First-principles data

Crystal & Space group & Method & Volume [Å³ per atom] \\
\hline
HgCdTeS & R3m & r²SCAN+rVV10 & 30 \\
Lu₂MnTiO₆ & P2₁/c & r²SCAN+U & 11 \\
Ni2V4O9 & P1 & r²SCAN+U & 10 \\
MnCo8 & I4/mmm & r2SCAN meta-GGA & 11 \\
V8O & P42/mnm & r²SCAN+rVV10 & 12 \\
ZrTi₂N & P6₃/mmc & r2SCAN meta-GGA & 15 \\
ordered Mg₀.₇₅Hg₀.₂₅Te & P4̄3m & r2SCAN meta-GGA & 34 \\
Cu₃Mn₃Te₈ & R3̄m & r2SCAN meta-GGA & 25 \\